Computed values

Formula	Symmetry	System	Theory	Remark	Result
La3SbBiAs	C2/c	P = 1 GPa	HSE	-	calculated band gap 0.00 eV
silver diphosphide	P2_1/c	-	r²SCAN	without LO-TO splitting	highest zone-center phonon frequency 473 cm-1
SrCuO2	Cmcm	under +2.4% shear between [010] and [001]	GGA-PBEsol	-	lowest optical phonon at the zone centre (negative if imaginary) 83.04 cm⁻¹
CsMgSbCl6	P312	-	GGA-PBEsol	-	bulk modulus 16 GPa
Mg2PbHg3Se3Te3	Cm	-	HISS	-	volume 32.0 Å³/atom
NbMo5	P4/mmm	-	r²SCAN	-	volume 16.0 Å³/atom
Al7In	Fm-3m	-	PET-OMAD-S (machine-learned potential)	-	volume 17.4 Å³/atom
SrCaFe4Ge4	Cmmm	-	HSE	-	calculated band gap 0.00 eV
GaAl3P2As2	Pmm2	-	GGA-PBEsol	without LO-TO splitting	highest zone-center phonon frequency 436 cm-1
KC	Immm	-	PBE0	-	calculated band gap 5.28 eV
Na2Cd2SSe2	C2/m	-	optB86b-vdW	doubtful: it includes the strain energy of another functional's geometry	formation energy -0.81 eV/atom
SiP	R3m	+2% uniaxial strain along [1-100]	rev-vdW-DF2	-	energy relative to the unstrained cell 3.986 meV/atom; uniaxial stress, positive in tension 3.116 GPa